Calculated properties

* KNiNpSe3 (P21/m, monoclinic): r2SCAN+rVV10 principal component of the electric field gradient at the potassium site -0.75 ×10²¹ V/m², EFG asymmetry (K) 0.47, unsigned quadrupole coupling constant (QCC) of K 1.10 MHz, highest pure quadrupole resonance frequency of potassium 0.570 MHz, principal component of the electric field gradient at the nickel site 3.77 ×10²¹ V/m², EFG asymmetry (Ni) 0.77
* NbO2Cl (Pnma, orthorhombic): DFT-HSE06 calculated band-gap energy 3.45 eV
* Ca3Rh2Zn (R-3c, rhombohedral): DFT-r2SCAN principal component of the electric field gradient at the calcium site 2.76 ×10²¹ V/m², EFG asymmetry (Ca) 0.16, unsigned quadrupole coupling constant (QCC) of Ca 2.72 MHz, highest pure quadrupole resonance frequency of calcium 0.581 MHz, principal component of the electric field gradient at the rhodium site -5.54 ×10²¹ V/m², EFG asymmetry (Rh) 0.00
* YTiCo4 (F-43m, cubic): DFT-r2SCAN G 41.0 GPa, Young modulus 112 GPa, Poisson's ratio σ 0.36, density ρ 7.37 g/cm3, modulus of hydrostatic compression 137 GPa, universal anisotropy index A^U 1.7